Computed values

Cu2SbTe2 (P63/mmc) by r2SCAN+rVV10 → 3d-projected local density of states at the Fermi level per eV per copper atom 0.15, 5s-projected local density of states at the Fermi level per eV per antimony atom 0.080, 5p-projected local density of states at the Fermi level per eV per antimony atom 0.26, 5s-projected local density of states at the Fermi level per eV per tellurium atom 0.012, 5p-projected local density of states at the Fermi level per eV per tellurium atom 0.66